Computed values

1. rhombohedral Sn₂O₃ (No. 148), 2D sheet, 1-layer slab: rVV10 cleavage energy 0.32 J/m²
2. rhombohedral TlRuF₆(112̄0) slab (No. 166), d_slab = 3.8 Å: hybrid DFT (HSE06) largest spin moment on one atom 2.276 μB
3. tetragonal CoTa₄Si (No. 97): MACE-MPA-0 (machine-learned potential) volume 15.8 Å³ per atom
4. tetragonal NiCaN (No. 131), point defect C_N, on 1 of 8 sublattice sites: hybrid DFT (HSE06) substitution energy 1.74 eV
5. Mg2Ir5AlB2 (P4/mbm), neutral Mg-on-Ir antisite (4-fold site), 40-atom cell: r2SCAN+SOC density of states within about 0.4 eV of the Fermi level 0.248 states/eV per atom
6. orthorhombic VMo₃Te₈ (No. 44), point defect Vac_Mo (q = 0) (site 2 of 2), 24-atom host supercell: rVV10 mean outward shift of the defect site's first shell of neighbours 0.011 Å, largest shift of a host atom 0.056 Å
7. Cu4Ga3AlSe8 (P1), neutral Se vacancy (site 7 of 8), 32-atom cell, from the pure elements: DFT (r2SCAN) (remark: doubtful: it includes the strain energy of another functional's geometry) defect formation energy 3.13 eV
8. SrNi2P2 (I4/mmm): DFT (PBEsol) energy of formation -0.86 eV per atom
9. trigonal W₂Ta₅CN₆ (No. 156), point defect Nb_Ta (site 3 of 5), 20% Nb-doped: DFT (PBEsol) density of states within about 0.4 eV of the Fermi level 0.304 states/eV per atom
10. orthorhombic Al₅Cu₂CoRh₂ (No. 38): DFT (r2SCAN) density of states within about 0.2 eV of the Fermi level 0.324 states/eV per atom, spin polarisation near the Fermi level 1.35 %, largest spin moment on one atom 1.034 μB
11. monoclinic YBaF₅ (No. 15), point defect Se_F (2-fold site), on 1 of 20 sublattice sites: AM05 net spin moment of the cell 1 μB, largest spin moment on one atom 0.512 μB
12. monoclinic Al₄Ga₃N₇ (No. 12), point defect V_Al (q = 0) (site 2 of 2), supercell size: 42 atoms, reference: pure elements: BEEF-vdW (remark: doubtful: it includes the strain energy of another functional's geometry) defect formation energy 6.66 eV
13. tetragonal AuPtLaSi₂(100) slab (No. 129), d_slab = 8.6 Å: hybrid DFT (HSE06) density of states within about 0.2 eV of the Fermi level 0.441 states/eV per atom
14. monoclinic Mo₅TiTa₃ (No. 8): DFT (PBEsol) density of states within about 0.4 eV of the Fermi level 0.790 states/eV per atom, energy of mixing from Ti4Mo5 and Ta4Mo5 in the Fmmm structure -0.111 meV/atom
15. NiSi2 (Fm-3m), Pt substituting for Si, 1 in 32: DFT (r2SCAN) substitution energy -1.36 eV
16. W3Si5C8 (Cm): DFT (r2SCAN) density of states within about 0.4 eV of the Fermi level 0.198 states/eV per atom
17. ScAg4 (I4/m), (110) surface, 4.6 Å film: DFT (r2SCAN) surface energy 1.21 J/m²
18. tetragonal Ir₅Ru₄ (No. 139), point defect V_Ir (q = 0) (next to 6 Ir and 6 Ru), supercell of 27 atoms, under ruthenium-rich conditions: DFT (PBEsol) (remark: doubtful) defect formation energy 2.81 eV
19. trigonal Ta₂Hf₃S₃Se₇ (No. 156), point defect V_S (q = 0) (site 1 of 3), 45-atom host supercell: optB88-vdW density of states within about 0.4 eV of the Fermi level 0.313 states/eV per atom
20. HgSb2, (110) film, about 10 Å thick, with As for the outermost Sb: DFT (PBEsol) work function 4.66 eV
21. triclinic Os₂W₅CrS₈ (No. 1): hybrid DFT (HSE06) energy of formation -0.18 eV per atom
22. tetragonal Pd₄Pt₄Fe(110) slab (No. 139), d_slab = 11.6 Å: hybrid DFT (HSE06) density of states within about 0.2 eV of the Fermi level 0.483 states/eV per atom, spin polarisation near the Fermi level -42.80 %, largest spin moment on one atom 3.823 μB
23. NbMo6 (R-3), (10-10) surface, 3.4 Å film: DFT (r2SCAN) work function 4.38 eV
24. B2 AlPt: DFT (PBEsol) bulk modulus 203 GPa
25. K2CdPbO4 (P2/m), neutral K vacancy (site 1 of 2), 32-atom cell, from the pure elements: DFT (PBEsol) defect formation energy 3.19 eV
26. tetragonal AuNiPdTi (No. 119): DFT (PBEsol) energy of formation -0.50 eV per atom
27. tetragonal Ag₅Zr₃(110) slab (No. 123), d_slab = 4.7 Å: HISS calculated band gap 0.00 eV
28. tetragonal Co₂Rh(001) slab (No. 129), d_slab = 10.4 Å: DFT-LDA (remark: doubtful: it includes the strain energy of another functional's geometry) surface energy 3.05 J/m²
29. Na5CuAs2 (C2/m): DFT (r2SCAN) median energy of the optical transitions 3.628 eV
30. rhombohedral Sn₃Au₂Pt (No. 167), point defect Ga_Sn, on 1 of 12 sublattice sites: hybrid DFT (HSE06) substitution energy -0.03 eV
31. orthorhombic Pd₄Pt₂B (No. 70), point defect V_Pt (q = 0), supercell size: 28 atoms, reference: pure elements: r2SCAN+SOC (remark: doubtful: it includes the strain energy of another functional's geometry) defect formation energy 1.27 eV
32. Fe₂Ge, film, in (110) orientation,, thickness ≈ 11 Å, Co substituted for the outermost Fe: DFT (r2SCAN) density of states within about 0.2 eV of the Fermi level 0.596 states/eV per atom, spin polarisation near the Fermi level -49.32 %, largest spin moment on one atom 2.678 μB